At the PBEsol on rescaled r2SCAN geometries level, brittle cleavage along a (0001) sheet of Co solutes occupying Ru lattice sites in Ru (ruthenium) (P6₃/mmc, #194) (Co coverage 7.9 atoms nm⁻² or 1 per 2 primitive 1×1 cells, no net cell charge, cleavage through a 2.13 Å interlayer gap) (remark: not checked against measurements; may be of another magnetic state) shows a relaxed work of separation (both faces together) of 5.86 J/m².